Computed values

We ran MACE-MPA-0 (machine-learned potential) on CoPtNi4Al8 [P2/m] and found that its ΔEf is -0.64 eV atom⁻¹.

When ZnHgAs2P2 [C2] (C2 order with 50% unlike pairs) is calculated with r2SCAN (remark: doubtful: it includes the strain energy of another functional's geometry), the ΔEf is -0.04 eV atom⁻¹.

When Hg2Pb2S3Te [R3m] is calculated with PET-MAD-S 1.6 (machine-learned potential), the ΔEf is -0.30 eV atom⁻¹.

We ran SCAN on Br2Cl4Rb2Te [I4/mmm] and found that its ΔEf is -1.44 eV atom⁻¹.

We ran PBEsol on Sn2YZn [P4/nmm] and found that its ΔEf is -0.53 eV atom⁻¹.

When K2Au4AsP [P1] is calculated with r2SCAN (remark: doubtful: it includes the strain energy of another functional's geometry), the ΔEf is -0.39 eV atom⁻¹.

When ordered Ag4Al1.5Ga1.5 [Pm] (Pm order with 67% unlike pairs) is calculated with r2SCAN, the ΔEf is 0.01 eV atom⁻¹.

When InSSc2 [R-3m] is calculated with PBEsol, the ΔEf is -1.26 eV atom⁻¹.

When Ba2MoO6Zn [Fm-3m] is calculated with r2SCAN, the ΔEf is -2.64 eV atom⁻¹.

We ran PET-OMat-S (machine-learned potential) on Ba4PtP [P2/m] and found that its ΔEf is -0.70 eV atom⁻¹.

We ran r2SCAN on CuLaO8SSe [P3m1] and found that its ΔEf is -1.64 eV atom⁻¹.

When Hg5MgS6 [C222] is calculated with PBEsol+D3 (remark: doubtful: it includes the strain energy of another functional's geometry), the ΔEf is -0.45 eV atom⁻¹.

We ran MACE-MPA-0 (machine-learned potential) on Fe7Re4RhSi4 [P-43m] and found that its ΔEf is -0.01 eV atom⁻¹.

We ran rev-vdW-DF2 on S6SnTiZr [P-31c] and found that its ΔEf is -1.16 eV atom⁻¹.

When HfRh5 [Cmmm] is calculated with r2SCAN+rVV10 (remark: doubtful: it includes the strain energy of another functional's geometry), the ΔEf is -0.49 eV atom⁻¹.

We ran rVV10 on AlGa3Sn4Te4 [Pm] and found that its ΔEf is -0.17 eV atom⁻¹.

When CoMoTa [I4mm] is calculated with r2SCAN-L (remark: doubtful: it includes the strain energy of another functional's geometry), the ΔEf is 0.08 eV atom⁻¹.

When Al2Ni3Rh3 [Pmmm] is calculated with LDA, the ΔEf is -0.47 eV atom⁻¹.

We ran rev-vdW-DF2 on AsHfSbTi [P3m1] (P3m1 order with 38% unlike pairs) (remark: doubtful: it includes the strain energy of another functional's geometry) and found that its ΔEf is -0.74 eV atom⁻¹.

We ran PBEsol on Hf2Mn [C2/m] and found that its ΔEf is -0.02 eV atom⁻¹.

When Al2LaPt2 [P4/nmm] is calculated with MS-B86bl, the ΔEf is -1.14 eV atom⁻¹.

When As2BaO8Si [C2/m] is calculated with BEEF-vdW (remark: doubtful: it includes the strain energy of another functional's geometry), the ΔEf is -1.96 eV atom⁻¹.

We ran SevenNet-0 (machine-learned potential) on Mo9ScY2 [R-3m] and found that its ΔEf is 0.03 eV atom⁻¹.

We ran HSE06 on BCdH5 [C2/c] and found that its ΔEf is 0.05 eV atom⁻¹.